DFT results

Compound	Symmetry	Functional	Result	expt.
Ti3CdB4	R-3m	DFT-r2SCAN	calculated density 5.56 g/cm³; energy of cohesion 5.83 eV per atom; density of states at the Fermi level 0.328 per eV per atom	-
Nb3HTe2	#44	r2SCAN+rVV10	calculated density 7.64 g/cm³; ΔE vs. competing phases 106 meV per atom; energy of cohesion 4.94 eV per atom; density of states at the Fermi level 0.48 per eV per atom	-
AgCuGa2Se4	#82	DFT-r2SCAN	calculated density 5.58 g/cm³; ΔE vs. competing phases 11 meV per atom; energy of cohesion 3.37 eV per atom	-
NbTc2Ge	Cmcm	DFT-r2SCAN	calculated density 10.05 g/cm³; ΔE vs. competing phases 7 meV per atom; energy of cohesion 6.03 eV per atom; density of states at the Fermi level 0.58 per eV per atom	-
Tl2Sb	#140	DFT-r2SCAN	calculated density 9.14 g/cm³; ΔE vs. competing phases 62 meV per atom; energy of cohesion 2.21 eV per atom; density of states at the Fermi level 0.35 per eV per atom	-
Mg2Pd3CuBi3	#156	r2SCAN+rVV10	calculated density 9.24 g/cm³; energy of cohesion 3.49 eV per atom; density of states at the Fermi level 0.372 per eV per atom	-
Zr2NI2	#164	r2SCAN+rVV10	calculated density 6.66 g/cm³; ΔE vs. competing phases 138 meV per atom; energy of cohesion 5.23 eV per atom; density of states at the Fermi level 0.34 per eV per atom	-
MoO3	I23	r2SCAN+rVV10	calculated density 4.62 g/cm³; ΔE vs. competing phases -40 meV per atom; energy of cohesion 5.73 eV per atom	MoO3 (molybdite, orthorhombic, Pnma): density 4.692 g/cm³ (294 K); MoO3 (orthorhombic, Pnma): cohesive energy 2136 kJ/mol (atomization energy at 0 K)
YCdSi	#139	DFT-r2SCAN	calculated density 5.83 g/cm³; ΔE vs. competing phases 73 meV per atom; energy of cohesion 3.83 eV per atom; density of states at the Fermi level 0.26 per eV per atom	-
Li4Au2InSn	#115	DFT-r2SCAN	calculated density 8.00 g/cm³; ΔE vs. competing phases -1 meV per atom; energy of cohesion 2.89 eV per atom; density of states at the Fermi level 0.26 per eV per atom	-
1T-TiTe2	#164	r2SCAN+D4	calculated density 6.06 g/cm³; ΔE vs. competing phases -35 meV per atom; density of states at the Fermi level 0.41 per eV per atom	density 6.26 g/cm³ (CdI2 type, X-ray diffraction)
ZrNiSb	#186	DFT-r2SCAN	calculated density 8.19 g/cm³; ΔE vs. competing phases 67 meV per atom; energy of cohesion 4.96 eV per atom; density of states at the Fermi level 0.39 per eV per atom	-
Tl2Cu2HfTe4	#21	r2SCAN+rVV10	calculated density 7.79 g/cm³; ΔE vs. competing phases 35 meV per atom; energy of cohesion 3.75 eV per atom	-
YMgTl	#189	r2SCAN+rVV10	calculated density 7.03 g/cm³; ΔE vs. competing phases -122 meV per atom; energy of cohesion 3.30 eV per atom; density of states at the Fermi level 0.10 per eV per atom	-
TiOBr2	#44	DFT-r2SCAN	calculated density 4.03 g/cm³; ΔE vs. competing phases 112 meV per atom; energy of cohesion 4.54 eV per atom	TiOBr2 (phase not stated): density 3.42 g/cm³ (293 K)
Cs3Ga8Sn	#119	DFT-r2SCAN	calculated density 5.34 g/cm³; ΔE vs. competing phases 43 meV per atom; energy of cohesion 2.53 eV per atom; density of states at the Fermi level 0.39 per eV per atom	-
CaPdZn	Pnma	DFT-r2SCAN	calculated density 5.88 g/cm³; ΔE vs. competing phases -16 meV per atom; energy of cohesion 3.20 eV per atom; density of states at the Fermi level 0.35 per eV per atom	-
InGeS	R-3m	r2SCAN+rVV10	calculated density 4.81 g/cm³; ΔE vs. competing phases 23 meV per atom; energy of cohesion 3.72 eV per atom	-
SrRuB	#129	r2SCAN+rVV10	calculated density 4.69 g/cm³; ΔE vs. competing phases 4 meV per atom; energy of cohesion 5.29 eV per atom; density of states at the Fermi level 0.58 per eV per atom	-
LiDyTi2O6	#26	DFT-r2SCAN	calculated density 5.55 g/cm³; ΔE vs. competing phases -10 meV per atom	-
Ag3SeI	#9	DFT-PBE	calculated density 6.84 g/cm³; ΔE vs. competing phases 64 meV per atom; energy of cohesion 2.40 eV per atom	-
distorted antiperovskite Ca3AsN	-	DFT-r2SCAN	calculated density 3.26 g/cm³; ΔE vs. competing phases -132 meV per atom; energy of cohesion 4.08 eV per atom	-
Ca2N	#166	r2SCAN+rVV10	calculated density 2.20 g/cm³; ΔE vs. competing phases -78 meV per atom; energy of cohesion 4.01 eV per atom; density of states at the Fermi level 0.27 per eV per atom	-
InGaS2	#140	rev-vdW-DF2	calculated density 4.45 g/cm³; density of states at the Fermi level 0.077 per eV per atom	-